Computed values

formula  symmetry  method  computed band gap E_g [eV]
CsSnI3  C2/m  HSE06  2.96